Crystal; Symmetry; Method; Total magnetic moment per atom [μB/atom]
Y2ScTe2; P4/mbm, #127; r2SCAN+rVV10; 0.00
FeCo2; I4/mmm, #139; DFT (r2SCAN); 2.19
ZrMn3Pt12; P4/mmm, #123; DFT (r2SCAN); 0.87
Ba2LaPuO6; P2_1/c, #14; r2SCAN+U; 0.00
Ra2GdOsO6; Fm-3m; DFT (r2SCAN); 0.00
Mn3PtTe8; R-3m, #166; r2SCAN+rVV10; 0.78
Sc13Ni6In; R-3m, #166; DFT (r2SCAN); 0.00
Ca6Au2In; Immm; DFT (r2SCAN); 0.01
Co3Ir5; Cmmm, #65; DFT (r2SCAN); 0.00
LuFe4Ge2; Pnnm, #58; DFT (r2SCAN); 1.37
RbCr2F7; P2/m, #10; r2SCAN+U; 0.00
Hf3TaFe8; R3m; DFT (r2SCAN); 1.23